DFT results

compound & space group & system & functional & remark & result \\
\hline
Q³ α-cristobalite SiO$_{2}$(101) surface (4.9 SiOH nm⁻²) & - & band of the symmetric C-H stretch of CH3 bonded to C (one mode per cell) at the reacting site before the step O-Ru(EtCp)* + N2H4 → O-Ru(NHNH2)* + EtCpH (earlier: Ru(EtCp)(dmpd) binds at O-H and loses dmpd as Hdmpd; dmpd = 2,4-dimethylpentadienyl), cell area 1.6 nm² & rev-vdW-DF2 & such values missed their lab check in r2SCAN+rVV10 & wave number (harmonic) 2941 cm-1 \\
β-Si3N4(0001) with 6.0 NH2 and 6.0 NH per nm² & - & band of the antisymmetric N-H stretch of NH2 bonded to Hf (one mode per cell) at the reacting site before the step N-Hf(NH2)(NEtMe)2* + NH3 → N-Hf(NH2)2(NEtMe)* + HNEtMe (earlier: Hf(NEtMe)4 binds at N-H and loses NEtMe as HNEtMe, then NH3 replaces the grafted group's NEtMe with NH2, releasing HNEtMe), 1.5 nm² cell & rev-vdW-DF2 & such values missed their lab check in r2SCAN+rVV10 & wave number (harmonic) 3456 cm-1 \\
alpha-Al$_{2}$O$_{3}$ & R-3c, rhombohedral & Si-Ge pair (Si$_{Al}$–Ge$_{Al}$), charge -2, C3 symmetry, local vibrational mode: the highest of 2, 2-fold degenerate & HSE06 at r2SCAN's lattice & its lab check passed, but had no case like this & wave number within the harmonic approximation 993 cm-1 \\